DFT results

| Compound | Space group | Case | Functional | Remark | Result |
|---|---|---|---|---|---|
| SiGeO4 | C2221 | - | r²SCAN | - | incompressibility 19 GPa |
| ZnHgSeTe | R3m | (11-20) surface, 6.4 Å film | r²SCAN | - | mean distance to the closest neighbouring atom 2.545 Å; film thickness (nucleus to nucleus) 5.079 Å; smallest interatomic separation 2.426 Å |
| FLi2MnO2(010) surface | Cc | 8.7-Å-thick slab | MS2 | - | VBM depth below vacuum 3.97 eV |
| CoTiF6 | Fm-3m | neutral Co vacancy, 32-atom cell | optB88-vdW | not the ground state | density of states within about 0.4 eV of the Fermi energy 0.346 states/eV per atom; spin polarization around the Fermi energy -99.61 %; cell spin magnetic moment 11 μB; highest spin magnetic moment among all atomic sites 2.985 μB |
| HfN2Sc | P4/mmm | - | r²SCAN | - | average volume per atom 11.4 A^3/atom |
| ordered Ga0.75Al0.25P | P-4m2 | Si_P defect (next to 4 Ga), 1 out of 16 | GGA-PBE | doubtful | cell spin magnetic moment 0.256 μB; highest spin magnetic moment among all atomic sites 0.038 μB |
| CuAu-ordered InGaP2 | P-4m2 | - | GGA-PBEsol | doubtful: it includes the strain energy of another functional's geometry | energy relative to the composition-weighted average of InP and GaP in their F-43m forms 24.03 meV per atom |
| La3YO6 | Pm | - | DFT-LDA | - | formation energy from the elements -3.83 eV/atom |